Calculated properties

crystal & space group & case & method & theoretical electronic band gap [eV] \\
\hline
Cd4Mg3ZnS2Te6 & Cm & +4.5% shear strain between [010] and [100] & hybrid DFT (HSE06) & 1.75 \\
SeO$_3$ & R$\bar{3}$c & - & hybrid DFT (HSE06) & 2.22 \\
Pb$_4$H$_8$N$_2$S$_2$ & C2/c & - & GW (G₀W₀@r²SCAN) & 2.76 \\
ordered GaP$_{0.5}$As$_{0.25}$Sb$_{0.25}$ & P3m1 & - & hybrid DFT (HSE06) & 0.32 \\